DFT results

When dissolved Ca in Pd2Si (P-62m) (rich limits set by the pure elements or spontaneous vacancies, ignoring other compounds) is calculated with PBEsol on r²SCAN geometries (remark: the same calculation in r2SCAN missed its lab check; this route is in doubt), the activation energy for Pd-vacancy-mediated diffusion at equilibrium under Pd-rich conditions, referenced to the most stable site is 3.88 eV and the equilibrium activation energy for diffusion by the Pd vacancy mechanism, relative to its most stable site (Si-rich limit) is 1.68 eV.